CuInSe2 in R3m, (11-20) surface, 6.1 Å film / GGA-PBEsol / electron affinity (EA) 4.62 eV; vs observed: CuInSe2 (I-42d): electron affinity = 4.58 eV
sodium lanthanum oxide in No. 141, (110) surface plane, 10.2 Å thick layer / PBE+D3 / electron affinity (EA) 1.62 eV
α-cristobalite germanium dioxide in No. 92, (001) surface plane, 11.0 Å thick layer / GGA-PBE / electron affinity (EA) 6.04 eV
BiRbO2 in No. 15, (001) surface plane, 12.6 Å thick layer / GGA-PBEsol / electron affinity (EA) 2.39 eV
InSc3N4 in No. 139, (100) surface plane, 9.0 Å thick layer / HSE03 / electron affinity (EA) 2.23 eV
SnGeSSe in No. 160, (11-20) surface plane, 8.0 Å thick layer / r²SCAN+rVV10 / electron affinity (EA) 3.88 eV
AlIn4P5 in No. 160, (11-20) surface plane, 6.1 Å thick layer / LDA / electron affinity (EA) 4.95 eV
gallium(II) sulfide in No. 166, ultrathin sheet, 2L / PBE+D4 / electron affinity (EA) 3.86 eV